Computed values

When ordered Zr$_{0.75}$Hf$_{0.25}$O$_2$ in Pmm2, No. 25 is calculated with PBEsol, the unit-cell parameter a is 3.578 Å, the cell length b is 7.155 Å and the lattice constant c is 5.165 Å.

We ran HSE06 on an In$_{\mathrm{Mn}}$ center in a sheet of Cl4 Mn1 Ni1 (dopant: In, 16.7%) and found that its theoretical widest gap in the density of states around E$_F$ is 3.049 eV, its theoretical energy separation between the highest filled and lowest empty states is 0.068 eV, its net spin magnetisation per cell is 36 μB and its highest spin magnetic moment among all atomic sites is 4.551 μB.

When the (11-20) Cd2 Mg1 S3 surface in P3m1, No. 156 (4.1-Å-thick slab) is calculated with PBEsol, the surface energy is 0.42 J/m2.

When the (10-10) surface of wurtzite CdTe in P63mc (16.1 Å film) is calculated with WC, the electron affinity (EA) is 4.33 eV. In experiments on CdTe (zinc blende, F-43m), the electron affinity is 4.3 eV.

When the (11-20) surface of LiFeO2 in R-3m (8.4 Å film) is calculated with PBEsol, the mean density of states in a window of roughly ±0.2 eV centred on E$_F$ is 0.501 states/eV per atom, the DOS spin polarization near E$_F$ is -92.95 % and the highest spin magnetic moment among all atomic sites is 3.150 μB.

When an atomically thin sheet of 1T-TiSSe in P3m1, No. 156 (thickness of 5 layers) is calculated with rVV10, the mean nearest-neighbour distance is 2.486 Å, the out-of-plane distance between the outermost atoms is 26.80 Å and the average interlayer distance d is 5.954 Å.

When the (010) Al1 B8 Ga1 Lu2 surface in Amm2, No. 38 (4.6-Å-thick slab) is calculated with PBEsol, the theoretical energy gap is 0.00 eV.

When the (010) Au1 La1 surface in Cmcm, No. 63 (11.4-Å-thick slab) is calculated with r2SCAN, the mean density of states in a window of roughly ±0.2 eV centred on E$_F$ is 0.904 states/eV per atom.

When Mn1 Pt1 Sb1 in P4$_2$/mmc, No. 131 is calculated with WC, the mean density of states in a window of roughly ±0.4 eV centred on E$_F$ is 0.505 states/eV per atom, the DOS spin polarization near E$_F$ is -18.35 % and the highest spin magnetic moment among all atomic sites is 3.974 μB. In the lab, Mn1 Pt1 Sb1 (half-Heusler, F-43m) shows an ordered moment of 4.02 μB (for Mn, spin moment only, XMCD sum rules).

We ran r2SCAN on the (010) Sb2 Se5 Sn2 surface in Cm, No. 8 (8.9-Å-thick slab) and found that its IP is 4.78 eV.

We ran MACE-MPA-0 (machine-learned potential) on a neutral Zr-on-Hf antisite in HfZrO4 in Pmmn (48-atom cell, from the pure elements) and found that its formation energy E$_f$ is 0.59 eV.

We ran r2SCAN on a neutral V$_{\mathrm{Ga}}$ center (4-fold site) in Ga3 K2 in I4/mmm, No. 139 (30-atom supercell) and found that its avg. 1NN radial relaxation around the defect (+ outward, − inward) is -0.128 Å and its max. displacement of host atoms is 0.208 Å.

When TaNbCS in Imm2 is calculated with MACE-MPA-0 (machine-learned potential), the Hill shear modulus is 90.51 GPa, the Young's modulus E in the Hill approximation is 234.2 GPa, the Hill-averaged Poisson ratio is 0.294, the longitudinal wave speed c$_L$ in a polycrystal is 5.648 km s⁻¹, the polycrystalline transverse sound velocity is 3.051 km s⁻¹ and the Θ$_D$ (elastic) is 425.0 K.

We ran GFN1-xTB (tight binding) on a neutral H$_{\mathrm{i}}$ center in S2 W1 in P6$_3$/mmc, No. 194 (24-atom supercell) and found that its theoretical widest gap in the density of states around E$_F$ is 1.079 eV and its theoretical energy separation between the highest filled and lowest empty states is 0.000 eV. In experiments on undoped S2 W1 (P63/mmc), the band gap is 1.3 eV (approximate).

When the (10-10) Co2 Ni1 Si6 surface in P-3m1, No. 164 (13.2-Å-thick slab) is calculated with PBEsol, the work function φ is 4.93 eV.

We ran PBEsol on the (10-10) 1T-PdTe$_2$ surface (3.5-Å-thick slab) and found that its mean nearest-neighbour distance is 2.617 Å, its slab thickness d between the centres of the outermost atoms is 1.705 Å and its minimum distance between any two atoms is 2.617 Å.